Computed values

MACE-MPA-0 (machine-learned potential) run on Fe4Se3S, two-dimensional (2D) nanosheet (remark: doubtful: the cell and its end members may not have kept one structure) finished: enthalpy of mixing from the two-dimensional end members FeS and FeSe of the same structure type = 7.986 meV/atom
DFT-LDA run on Fe4SeS3, two-dimensional (2D) nanosheet (remark: doubtful: the cell and its end members may not have kept one structure) finished: enthalpy of mixing from the two-dimensional end members FeS and FeSe of the same structure type = -4.234 meV/atom
DFT-LDA run on Fe2SeS, two-dimensional (2D) nanosheet (remark: doubtful: the cell and its end members may not have kept one structure) finished: enthalpy of mixing from the two-dimensional end members FeS and FeSe of the same structure type = -4.935 meV/atom